First-principles data

formula, system, functional, remark, lg(k_fwd/s⁻¹) at 200 °C, lg(k_fwd/s⁻¹) at 300 °C, lg(k_fwd/s⁻¹) at 400 °C
reaction Ru(C2H5)Cp(CO)2* → Ru(C2H5)(CO)2* + (Cp)* on Ru(10-15) precovered with 4.1 C2H5 per nm², 1.69 nm² cell, harmonic transition-state theory on optB88-vdW//rev-vdW-DF2, "the same calculation in rev-vdW-DF2 missed its lab check on clean surfaces' barriers; the barrier may be far too high, as the path may not begin at the reactant's lowest pose; the saddle has no imaginary mode on a rigid slab; DFT didn't follow the whole path; may be too fast, as any rise to the separated fragments isn't counted", 3.7, 5.4, 6.6